| compound | case | method | remark | result |
|---|---|---|---|---|
| the reaction CH3NC(CH2)N* → CH2CN* + CH3N* on Al-terminated RuAl(100) | - | rev-vdW-DF2 | not checked against measurements | energy of reaction with all species adsorbed separately 0.88 eV |
| CCCHCO* → CHCC* + CO* on Ru(10-11) | - | rev-vdW-DF2 | not checked against measurements | energy of reaction with all species adsorbed separately -0.77 eV |
| surface reaction SiF2_ads → SiF_ads + F_ads on Mo(110) with 14.3 × 10¹⁴ cm⁻² of preadsorbed Si | slab cell with a surface area of 1.12 nm² | optB88-vdW//rev-vdW-DF2 | not checked against measurements | energy of reaction with all species adsorbed separately 0.12 eV |
| ScBr2* + H* -> ScBr* + HBr* on Al/Sc-terminated Al3Sc (111) | - | optB88-vdW//rev-vdW-DF2 | this method puts whole depositions too far uphill | energy of reaction with all species adsorbed separately 2.81 eV |
| the reaction OSiO* → SiO* + O* on Si-terminated IrSi(011) (axes b < a < c) | - | optB88-vdW//rev-vdW-DF2 | not checked against measurements | energy of reaction with all species adsorbed separately 1.23 eV |
| reaction Si2H6* → 2 SiH3* on Si-terminated C54-TiSi2(111) precovered with 8.8 Br per nm² | slab cell with a surface area of 1.36 nm² | rev-vdW-DF2 | not checked against measurements; the surface itself rearranges; an adsorbed state may be short-lived; the layer has a lower arrangement that the search missed; may include a further rebuilding of the surface; the layer is metastable | energy of reaction with all species adsorbed separately 0.86 eV |
| decomposition of surface-bound HCOOH to surface-bound COOH and H on Rh(111) with 9.9 coadsorbed CO per nm² | slab cell with a surface area of 1.01 nm² | optB88-vdW//rev-vdW-DF2 | not checked against measurements | energy of reaction with all species adsorbed separately 0.47 eV |
| CH2C(CH2)NC* → CH2CCH2* + CN* over Ni-terminated δ-Ni2Si (100) (b < a < c) | - | rev-vdW-DF2 | not checked against measurements | energy of reaction with all species adsorbed separately 0.07 eV |
| amorphous SiO2 with 4.1 OH/nm² | reaction O-H* + WCl5 → O-WCl4* + HCl, in-plane cell area 1.45 nm² | HSE06-D3(BJ)//r2SCAN+rVV10 with a ωB97M-V cluster correction | not checked against measurements; one patch of a glass that a learned potential made; the slab has a lower form | reaction energy before product desorption, relative to the separated reactants -0.70 eV; energy of the separated products relative to the separated reactants -0.82 eV; desorption energy E_des of the gas-phase product -0.12 eV |
| amorphous Si3N4 with 4.3 NH2 and 4.3 NH per 100 Å² of surface | reaction [C2H3O2]* + Mo(C6H6)2 → [C2H3O2]Mo(C6H6)* + C6H6 at a full inhibitor layer of acetic acid (bound by AcOH + NH2* → C2H3O2* + NH3; 4.3 per nm²), in-plane cell area 1.16 nm² | rev-vdW-DF2//r2SCAN+rVV10 | not checked against measurements; a structure isn't fully relaxed; its edge-sharing tetrahedra may be unusually reactive; one patch of a glass that a learned potential made; the slab has a lower form | reaction energy before product desorption, relative to the separated reactants 0.05 eV; energy of the separated products relative to the separated reactants 1.38 eV |
| reaction CH3C(O)CHCCHCH* + O* → CH3C(O)CHCCHC* + OH* on the Ir(111) surface | - | RPBE//rev-vdW-DF2 | not checked against measurements | energy of reaction with all species adsorbed separately 0.29 eV |
| COOH* → CO* + OH* on N/Ti-terminated TiN(100) | - | RPBE//rev-vdW-DF2 | not checked against measurements | energy of reaction with all species adsorbed separately -0.51 eV |